First-principles data

Task: estimate the OFR2 result for the Mo-Ru-Ni compound Mo3Ru2Ni in P-6m2.
Answer: DOS within ~0.2 eV of EF 0.851 states/eV per atom

Q: What does DFT-HSE06 give for the Sr-Hf-Pt compound SrHf2Pt2 in I4/mmm?
A: The DOS within ~0.2 eV of EF is 0.475 states/eV per atom.

Task: estimate the DFT (LDA) result for Ga4AlAs2N3 in P1.
Answer: V/N 15 Å^3/atom

Task: estimate the DFT-r2SCAN result for ordered In0.25Ga0.75Sb in Cm.
Answer: softest optical mode frequency at q = 0 (negative if unstable) 39.72 cm-1

Q: What does MACE-MPA-0 (machine-learned potential) give for AgMgRhH6 in F-43m?
A: The VRH shear modulus G is 17.58 GPa, the polycrystalline Young's modulus (Hill) is 48.70 GPa, the stiffness matrix element C11 is 96.17 GPa, the stiffness matrix element C12 is 58.00 GPa, the stiffness matrix element C44 is 16.64 GPa and the Poisson's ratio from the Hill-averaged bulk and shear moduli is 0.385.

Task: estimate the DFT-r2SCAN result for the Zr-Co-Ni-Zn compound Zr3CoNi2Zn3 in P-62m.
Answer: V/N 15 Å^3/atom

Q: What does DFT-HSE06 give for chromium monosulfide in P63/mmc (same cell size and shape as CrSe)?
A: The magnetization M is 2.0 μB per atom.

Task: estimate the DFT-HSE06 result for lanthanum orthoantimonate in C2/c.
Answer: calculated energy gap 4.2 eV

Q: What does DFT (LDA) give for FeGeN2 in P63/mmc (remark: doubtful: it includes the strain energy of another functional's geometry)?
A: The E_f is 0.0 eV atom⁻¹.

Q: What does TPSSh give for Rb2AcYTe4 (rubidium actinium yttrium telluride) in P2/m?
A: The calculated min. direct gap is 2.215 eV.

Task: estimate the DFT-PBEsol result for LiTi2As3 (lithium titanium arsenide) in P-4m2.
Answer: V/N 16 Å^3/atom

Q: What does GFN1-xTB (tight binding) give for Ti2V3C4 in C2/m?
A: The softest optical mode frequency at q = 0 (negative if unstable) is 166.5 cm-1.

Q: What does DFT-r2SCAN give for ordered In0.25Al0.5Ga0.25As0.5Sb0.5 in Pm?
A: The V/N is 27 Å^3/atom.

Task: estimate the DFT-HSE06 result for CuAgHgGeS3Te in P1.
Answer: V/N 24 Å^3/atom

Task: estimate the SevenNet-l3i5+D3(BJ) (machine-learned potential) result for ordered Si0.75Ge0.25SSe in Imm2 (remark: doubtful: it relaxed to a cell whose proportions differ from the given one's by over 8%).
Answer: VRH shear modulus G 8.17 GPa, polycrystalline Young's modulus (Hill) 21.13 GPa, highest zone-center phonon frequency of the computed cell 549.1 cm-1, formation energy referenced to the Cmmm phases of SiSSe and GeSSe 1.490 meV atom⁻¹ and Poisson's ratio from the Hill-averaged bulk and shear moduli 0.293

Q: What does DFT-PBEsol give for BeCd3Te4 (beryllium cadmium telluride) in Cm?
A: The speed of sound (shear waves, polycrystal) is 1.705 km/s and the ΘD (elastic) is 181.4 K.